Computed values

GGA-PBEsol gives barium incorporated on the potassium sublattice (Ba_K) in KAcCl4 in P4/mmm (site fraction 1/4) a substitutional energy of 0.4 eV.
HSE06 hybrid DFT predicts that palladium incorporated on the silver sublattice (Pd_Ag) in ScAgGa in P-6m2 (doped with 16.7% palladium) has an average DOS within approximately ±0.4 eV of the Fermi level of 0.423 states/eV per atom.